SrCu₂O₃ (#65) was studied in r²SCAN+rVV10, where its calculated least direct gap equals 1.35 eV. Within DFT-r2SCAN, ThMnAl (#129) is found to have a largest atomic moment of 3.69 μB, a magnetisation of 0.00 T, a size of the spin polarisation at Fermi level of 0.0 % and a lead of parallel spins over the best other order of -90 meV per magnetic atom.